First-principles data

Formula & System & Method & Remark & Result \\
\hline
substrate-free ZrO$_2$ film with a thickness of 8 cation layers, cut parallel to the (101) plane of the polar Pca21 crystal & polar axis along c, uptake of 1 HCl per face per 37 Å² cell, face polarity as cut & one-shot HSE06 on r2SCAN+rVV10 orbitals and geometries & not checked against measurements; the film left that phase as it relaxed, and what it became depends on the search & excess energy per surface area (mean of both faces, relative to the crystal and free HCl at 0 K) 0.578 J/m²; energy relative to the bulk monoclinic (P21/c) phase and free HCl at 0 K 229.7 meV per cation; energy change from the bare film (per HCl taken up, negative if favorable) -2.781 eV \\
substrate-free HfO$_2$ film with a thickness of 8 cation layers, cut parallel to the (101) plane of the polar Pca21 crystal & polar axis ∥ c, 1×2 cell (73 Å²), F⁻ added on the (+) face and O→F substitution on the (−) face, 1 each per cell & LDA on r2SCAN+rVV10 geometries & not checked against measurements; includes the effect of the field from its faces' net charge & excess energy per surface area (mean of both faces, relative to the crystal and free HF and H2O at 0 K) 1.687 J/m²; energy relative to the bulk monoclinic (P21/c) phase and free HF and H2O at 0 K 527.7 meV per cation; energy change from the bare film (per pair of charges put on the faces, taking up HF and giving off H2O, negative if favorable) -4.714 eV \\
a free-standing (001) film of 6 cation layers cut from tetragonal (P42/nmc) Hf0.5Zr0.5O2 & indexed on a 3.6 × 3.6 × 5.2 Å cell, Hf and Zr in alternate planes, with 1 HCl taken up on each face per 26 Å² cell & r2SCAN on r2SCAN+rVV10 geometries & not checked against measurements; the film left that phase as it relaxed, and what it became depends on the search & excess energy per surface area (mean of both faces, relative to the crystal and free HCl at 0 K) 0.225 J/m²; energy relative to the bulk monoclinic (P21/c) phase and free HCl at 0 K 173.6 meV per cation; energy change from the bare film (per HCl taken up, negative if favorable) -1.923 eV \\